Compound; Symmetry; Functional; Result
rhombohedral TiVO3; R-3, #148; r2SCAN; "density 4.74 g/cm³; energy above competing phases -29 meV/atom; cohesive energy 6.56 eV/atom"
tetragonal Nb3Te2; I4/mmm, #139; rev-vdW-DF2; "density 7.91 g/cm³; energy above competing phases -9 meV/atom; states at Fermi level 0.53 per eV per atom"
rhombohedral Zr3TaC2N2; R-3m, #166; r2SCAN; "density 8.74 g/cm³; energy above competing phases -3 meV/atom; cohesive energy 7.66 eV/atom; states at Fermi level 0.29 per eV per atom"
tetragonal ordered Hg0.75Zn0.25S; I-42m, #121; r2SCAN+rVV10; "density 6.93 g/cm³; energy above competing phases 37 meV/atom; cohesive energy 2.41 eV/atom"